DFT-LDA run on cubic Al3InP4 (P-43m, no. 215) finished: wavenumber of the lowest-lying optical phonon at the Brillouin zone centre (negative if imaginary) = 92.97 cm⁻¹
DFT (PBE) run on monoclinic GeSi2N4 (P2_1/m, no. 11) finished: volume = 11.4 Å³ per atom